Calculated properties

## CsSiO6I (space group P312)
DFT-HSE06 results
volume: 15.9 Å³ per atom

## Ta<sub>6</sub>NiPt<sub>3</sub> (space group Amm2)
PET-OMat-S (machine-learned potential) results
transverse speed of sound in a polycrystal: 1.997 km/s
elastic Debye temperature: 261.1 K

## Ni<sub>3</sub>ZnSi<sub>2</sub> (space group P6/mmm)
DFT (LDA) results
density of states within about 0.2 eV of the Fermi level: 0.445 states/eV per atom

## FePdPt<sub>2</sub> (space group P4/mmm)
DFT-HSE06 results
remark: doubtful
spin polarisation near the Fermi level: -33.33 %

## CsKLiBi (space group R3m)
DFT-PBEsol results
lowest optical phonon at the zone centre (negative if imaginary): 53.19 cm⁻¹

## Pb<sub>6</sub>S<sub>5</sub> (space group C2/m), biaxial ε<sub>∥</sub> = +2%, (001) plane
DFT-PBEsol results
lowest optical phonon at the zone centre (negative if imaginary): 26.07 cm⁻¹

## PbGe<sub>3</sub> (space group P-4m2), in the unit cell of SnGe<sub>3</sub>
OFR2 results
calculated band gap: 0.00 eV

## TiMnCoSn (space group F-43m), biaxial ε<sub>∥</sub> = +3%, (001) plane
DFT-HSE06 results
remark: doubtful
calculated smallest direct gap: 1.168 eV

## CaAu2In (space group P4/mmm)
GAM results
volume: 23.6 Å³ per atom

## In<sub>4</sub>AsBi<sub>3</sub> (space group P-43m)
PET-OMat-S (machine-learned potential) results
remark: without LO-TO splitting
highest zone-center phonon frequency: 170 cm⁻¹

## ScPSe (space group I4/mmm)
DFT (LDA) results
remark: doubtful: the k-mesh, or the interpolation on it, may be too coarse
density of states within about 0.2 eV of the Fermi level: 0.132 states/eV per atom

## Ni2CuGa4 (space group I4/mmm)
r2SCAN+rVV10 results
volume: 13.4 Å³ per atom

## Be<sub>3</sub>Cu<sub>5</sub>S<sub>6</sub>Se<sub>2</sub> (space group P3m1)
DFT-HSE06 results
calculated band gap: 0.00 eV

## WSi<sub>2</sub>C<sub>3</sub> (space group P6<sub>3</sub>mc)
MACE-MPA-0 (machine-learned potential) results
formation energy: 0.02 eV per atom

## Al<sub>4</sub>P<sub>2</sub>AsSb (space group P-42m)
M08-HX results
calculated smallest direct gap: 3.122 eV

## YLuSi2O7 (space group C2)
DFT-r2SCAN results
volume: 12.8 Å³ per atom